First-principles data

| Formula | Case | Theory | Remark | Result |
|---|---|---|---|---|
| free-standing (112) slab of tetragonal (P42/nmc) Hf0.5Zr0.5O2 with 8 cation layers | Miller indices referred to a 3.6 × 3.6 × 5.2 Å cell, alternating Hf and Zr planes, 1 O replaced by NH per 37 Å² cell on each surface | r²SCAN+rVV10 | not checked against measurements; it may have no barrier to the lower form; only metastable | energy relative to the most stable structure found for this film 19 meV per cation |
| free-standing (110) slab of tetragonal (P42/nmc) ZrO2 with 6 cation layers | Miller indices based on a 3.6 × 3.6 × 5.2 Å unit cell, replacement of 3 O with 2 N, 1 such per 26 Å² cell on each surface | r²SCAN+rVV10 | not checked against measurements; it may have no barrier to the lower form; only metastable | energy relative to the most stable structure found for this film 74 meV per cation; size of the vacuum-level shift from one face to the other 0.01 eV |